compound, case, theory, remark, result
"thermal ALD of ScSi on Sc/Si-terminated ScSi(010) (axes c < a < b) from Sc(Me-amd)3, then SiH4", "doses: 10 Pa for 2 s then 100 Pa for 10 s, with 5 s purges, Me-amd: N,N'-dimethylacetamidinate", a mean-field microkinetic model on rev-vdW-DF2 (worse than guessing on published processes), "this model missed its lab check; the model has no silicide that is richer in Si; the model has no sink for the precursor's carbon, so any that stays limits growth; no growth of ScSi, with solid SiC favoured; that may be false, as this functional puts deposition too far uphill", net Sc GPC at 100 °C 0.00 atoms/nm²; net Sc GPC at 200 °C 0.00 atoms/nm²; net Sc GPC at 300 °C 0.00 atoms/nm²; net Sc GPC at 400 °C 0.0068 atoms/nm²
"Al3Sc thermal ALD on Al/Sc-terminated Al3Sc(111) using sequential pulses of Sc(acac)3, Al(CH3)3 and H2", "doses: 10 Pa for 2 s then 100 Pa for 10 s then 100 Pa for 10 s, with 5 s purges, acac: acetylacetonate", a mean-field microkinetic model on rev-vdW-DF2 (worse than guessing on published processes), "this model missed its lab check; the model has no sink for the precursor's carbon, so any that stays limits growth; saturation is unsure, as dense layers rebuild the surface; the cycles deposit an excess of the co-reactant's metal, with solid Al2O3 favoured; the co-reactant alone keeps depositing its own metal", net Sc GPC at 400 °C 0.00 atoms/nm²